DFT results

When Sn7Ni2La3 in Cmmm is calculated with DFT-r2SCAN, the atomic volume is 25 Å³ per atom. We ran DFT-r2SCAN on UPS in P4/nmm and found that its energy relative to the most stable decomposition products is -76 meV/atom. When Sc3CSb in Pm-3m is calculated with DFT-r2SCAN, the atomic volume is 18 Å³ per atom. When BiNBr3 in F222 is calculated with DFT-HSE06, the calculated Eg is 3.6 eV.